Calculated properties

When the etch step (*O)SiF3 + HF(g) → *OH + SiF4(g) (HF breaking the last Si-O back bond; once the site has reacted with 2 HF) on amorphous SiO2 with an areal fluorine density of 4.1 atoms/nm² (initial d(Si-F) = 1.56, 1.57, 1.57 Å and d(Si-O) = 1.60 Å at the reacting Si, 1.60 Å bond broken, cell area 1.45 nm²) is calculated with HSE06-D3(BJ)//r2SCAN+rVV10 with a ωB97M-V cluster correction (remark: not checked against measurements; one patch of a glass that a learned potential made; one site of one small amorphous model; the surface is metastable, as it has a lower form), the energy of adsorption before reaction (negative = favourable) is -0.34 eV, the ΔE (separated reactants → separated products) is 0.01 eV, the final-state energy relative to the separated reactants (products still adsorbed) is -0.36 eV and the energy required to desorb the volatile reaction product is 0.37 eV.
We ran HSE06-D3(BJ)//r2SCAN+rVV10 with a ωB97M-V cluster correction on the reaction GeH3SiH3(g) → GeH2SiH3* + H* (dissociative adsorption) at two bonded surface atoms (bare Ge and bare Ge) on otherwise H-covered Ge(110) (1.36 nm² cell) (remark: not checked against measurements) and found that its ΔE_ads before reaction (negative if bound) is -0.54 eV and its reaction energy from separated reactants to product is -1.97 eV.
When the reaction P(SiH3)3(g) + Cl* → P(SiH3)2* + SiH3Cl(g) (exchange with a surface group; the two bonds swap partners) at a surface Si atom on Cl-saturated Si(001)-(2×1) surface (A_cell = 2.36 nm²) is calculated with RPBE//r2SCAN+rVV10 (remark: not checked against measurements), the pre-reaction adsorption energy (negative = energetically favorable) is 0.21 eV, the ΔE_rxn (separated reactants → separated products) is 0.70 eV and the energy change on going from infinitely separated reactants to surface-bound products, before any desorb is 2.25 eV.